zinc blende magnesium monosulfide by OFR2 -> formation energy -1.51 eV atom⁻¹; vs expt.: MgS (Fm-3m): formation enthalpy = -346 kJ/mol (298.15 K)
Zr3Pd4Sb4 (I-42m) by LDA (remark: doubtful: it includes the strain energy of another functional's geometry) -> formation energy -0.76 eV atom⁻¹